First-principles data

Q: What does r²SCAN+rVV10 give for ScSb$_{3}$Te$_{6}$ (space group P2$_{1}$/c, monoclinic)?
A: The ΔE$_{f}$ is -0.46 eV atom⁻¹.

Q: What does r²SCAN+rVV10 give for ScAlSe3 (space group C2/m, monoclinic)?
A: The ΔE$_{f}$ is -1.46 eV atom⁻¹.

Task: estimate the r²SCAN+rVV10 result for NbPdS$_{3}$ (space group P$\bar{3}$1m, trigonal).
Answer: ΔE$_{f}$ -0.78 eV atom⁻¹

Q: What does DFT-r2SCAN give for Hf$_{5}$C$_{2}$ (space group R$\bar{3}$m, rhombohedral)?
A: The ΔE$_{f}$ is -0.63 eV atom⁻¹.

Task: estimate the DFT-r2SCAN result for CuAl$_{3}$O$_{6}$ (space group P$\bar{1}$, triclinic).
Answer: ΔE$_{f}$ -2.55 eV atom⁻¹

Experimentally, PBr5 (Pbcm) has a formation enthalpy of -269.9 kJ/mol (298.15 K).
Task: estimate the DFT-r2SCAN result for PBr$_{5}$ (space group F$\bar{4}$3m, cubic).
Answer: ΔE$_{f}$ -0.34 eV atom⁻¹

Q: What does r²SCAN+rVV10 give for Pd$_{2}$Se$_{3}$ (space group P6$_{3}$/mmc, hexagonal) (non-spin-polarized)?
A: The ΔE$_{f}$ is -0.29 eV atom⁻¹.

Q: What does r²SCAN+U give for TiV$_{2}$O$_{4}$ (space group Imma, orthorhombic)?
A: The ΔE$_{f}$ is -2.65 eV atom⁻¹.

Q: What does r²SCAN+U give for Sr$_{3}$Ni$_{2}$O$_{6}$ (space group R$\bar{3}$c, rhombohedral)?
A: The ΔE$_{f}$ is -2.21 eV atom⁻¹.

Q: What does r²SCAN+rVV10 give for CuHfSnO5 (space group P21/c)?
A: The ΔE$_{f}$ is -2.32 eV atom⁻¹.

Task: estimate the r²SCAN+rVV10 result for Sb$_{2}$SiTe$_{5}$ (space group P2/m, monoclinic).
Answer: ΔE$_{f}$ -0.08 eV atom⁻¹

Q: What does SCAN give for BiNbO$_{4}$ (space group R3, rhombohedral)?
A: The ΔE$_{f}$ is -2.12 eV atom⁻¹.

Task: estimate the HSE06+D3 result for Cu(OH)Br (space group P2$_{1}$/c, monoclinic).
Answer: ΔE$_{f}$ -0.72 eV atom⁻¹

Task: estimate the r²SCAN+U result for YMnO2(BO3) (space group P3c1).
Answer: ΔE$_{f}$ -2.82 eV atom⁻¹

Task: estimate the r²SCAN+U result for MnTiO(PO4) (space group C2/c).
Answer: ΔE$_{f}$ -2.69 eV atom⁻¹

Task: estimate the r²SCAN+rVV10 result for SnIrO$_{4}$ (space group I4$_{1}$md, tetragonal).
Answer: ΔE$_{f}$ -1.40 eV atom⁻¹

Task: estimate the r²SCAN+rVV10 result for RuSbTe$_{4}$ (space group P2/m, monoclinic).
Answer: ΔE$_{f}$ -0.21 eV atom⁻¹

When Mo6Se6 (phase not stated) is measured, the formation enthalpy is -478.4 kJ/mol (298 K, fluorine combustion calorimetry).
Task: estimate the r²SCAN+rVV10 result for MoSe (space group I4/mmm, tetragonal).
Answer: ΔE$_{f}$ -0.20 eV atom⁻¹

Q: What does DFT-r2SCAN give for Ag3GaSiO5 (space group P-1)?
A: The ΔE$_{f}$ is -1.48 eV atom⁻¹.

Q: What does DFT-r2SCAN give for TiTaCr (space group P4/nmm)?
A: The ΔE$_{f}$ is 0.13 eV atom⁻¹.

Task: estimate the r²SCAN+U result for Mn$_{2}$MoO$_{6}$ (space group C2/m, monoclinic).
Answer: ΔE$_{f}$ -1.76 eV atom⁻¹

Task: estimate the r²SCAN+rVV10 result for HgInSbTe (space group Cmmm).
Answer: ΔE$_{f}$ -0.12 eV atom⁻¹

Q: What does r²SCAN+U give for Ni6FeO7 (space group Amm2)?
A: The ΔE$_{f}$ is -1.25 eV atom⁻¹.

Q: What does r²SCAN+U give for KSbO3-type Bi$_{3}$Mn$_{3}$O$_{11}$?
A: The ΔE$_{f}$ is -1.64 eV atom⁻¹.